Simulation summary

rhombohedral Zr2Ir3In2 (space group R-3m)
functional: vdW-DF3-opt1
electronic DOS in a window of about ±0.4 eV centered on the Fermi energy: 0.375 states/eV per atom

hexagonal La3CuSiS7 (space group P63), selenium at the sulfur position (Se(S)) (site 3 of 3), 1 in 28
functional: PBEsol0
computed largest eigenvalue gap in the neighborhood of the Fermi level: 3.236 eV
computed energy of the lowest unoccupied state relative to the highest occupied state: 3.236 eV

theta-Al2Cu, (101) face, 9.4 Å film
functional: DFT-r2SCAN
specific surface energy: 1.23 J m-2

Ca2Rh (space group I4/mcm)
functional: DFT-PBEsol
computed band gap: 0.00 eV